Computed values

PdCu₄In (space group F-43m), neutral H interstitial defect, pure-element reservoirs, 24-atom supercell | DFT (PBEsol) | defect formation enthalpy ΔH_f: 0.20 eV
Y₄In₅Se₃ (space group C2/m) | DFT (PBEsol) | average DOS within approximately ±0.4 eV of the Fermi level: 0.439 states/eV per atom
La2Pt2SbP (space group P3m1), (11-20) surface, 6.6 Å film | HSE06 hybrid DFT | calculated minimum direct band gap: 0.477 eV
Rb₂NaRhBr₆ (space group P-3m1), neutral Rb monovacancy, cell size N_atoms = 30 | DFT (PBEsol) | total spin magnetic moment of the cell: 1 μB | largest local spin magnetic moment μ_spin: 0.207 μB
CaBi (space group P4/mmm) | r2SCAN+D3(BJ) | volume: 29.9 Å³/atom
SrZnAsF, (100)-cut slab, approximately 8 Å thick, with Bi on the outermost As sites | HSEsol | valence band maximum below the vacuum level: 3.13 eV
alpha-divanadium pentoxide, P atom occupying an O lattice site (2-fold site), doped with 5% phosphorus | DFT (PBEsol) | total spin magnetic moment of the cell: 3.001 μB | largest local spin magnetic moment μ_spin: 0.597 μB
Cu₂Al₅, (101)-cut slab, approximately 8 Å thick, with Ni on the outermost Cu sites | DFT (PBEsol) | mean NN distance: 2.574 Å | separation of the outermost nuclei along the surface normal: 7.616 Å | nearest-neighbor distance between a substituted site and the rest of the film: 2.396 Å
YAuSi (space group P-6m2), (11-20) surface, 4.3 Å film | HSE06 hybrid DFT | average DOS within approximately ±0.2 eV of the Fermi level: 0.591 states/eV per atom
Pb₃SnSSe₃ (space group Amm2), neutral antisite Sn on the S sublattice, pure-element reservoirs, 32-atom supercell | vdW-DF-C09 (remark: doubtful: it includes the strain energy of another functional's geometry) | defect formation enthalpy ΔH_f: 2.68 eV
ZrTiNi₂Ge₂ (space group R3m) | r2SCAN+rVV10 | CBM effective mass: 0.82 m0
Mg₃Zn₃S₄Se₂ (space group P3m1), Sb atom occupying a Zn lattice site (site 2 of 3), 1 in every 12 substituted | DFT (PBEsol) | total spin magnetic moment of the cell: 1 μB | largest local spin magnetic moment μ_spin: 0.294 μB